Simulation summary

Li8HfO6 [R-3] was studied in PBE0@PBE, where its calculated band gap equals 8.05 eV.
Within HSE03, K3Mo2O7I [P63/mmc] (on the lattice of K3Mo2O7Br) is found to have a calculated band gap of 3.65 eV.